Calculated properties

Within optPBE-vdW, a (001)-oriented surface of CoVSi (space group Pnma) (film thickness 6.8 Å) is found to have an E_vac − EF of 4.57 eV.

A (10-10)-oriented surface of Ni3Co8Fe (space group P-31m) (film thickness 7.4 Å) was studied in HSE06 hybrid DFT (remark: doubtful: the run may have ended in a false, metastable or unconverged electronic or spin state), where its E_vac − EF equals 4.32 eV.